Calculated properties

formula, system, functional, remark, result
a free-standing (100) film of 5 cation layers cut from monoclinic (P21/c) HfO2, bare, HSE06 on r2SCAN+rVV10 geometries, this method missed its lab check; the k-mesh can miss a band edge, ionization energy (IE) from the bulk VBM to the higher of the two faces' vacuum levels 8.68 eV; ionisation energy from the bulk band edge (face with the lower vacuum level) 8.41 eV
a free-standing (112) film of 8 cation layers cut from tetragonal (P42/nmc) Hf0.5Zr0.5O2, "indexed on a 3.6 × 3.6 × 5.2 Å cell, Hf and Zr in alternate planes, with 3 × (O replaced by NH) on each face per 37 Å² cell", one-shot HSE06 on r2SCAN+rVV10 orbitals and geometries, not checked against measurements; sensitive to the arrangement of H; the k-mesh can miss a band edge, ionisation energy I (mean of top and bottom faces) 5.27 eV; electron affinity χ (two-surface average) 0.78 eV; calculated band gap (counting any surface states) 4.5 eV
"slab model of the tetragonal ZrO₂ (100) surface (P42/nmc, free-standing, 8 cation layers)", "Miller indices referred to a 3.6 × 3.6 × 5.2 Å cell, 2 H₂O adsorbed per 37 Å² surface cell on each side", r2SCAN+rVV10, not checked against measurements; sensitive to the arrangement of H; the k-mesh can miss a band edge, ionisation energy I (mean of top and bottom faces) 5.54 eV; electron affinity χ (two-surface average) 1.01 eV; calculated band gap (counting any surface states) 4.5 eV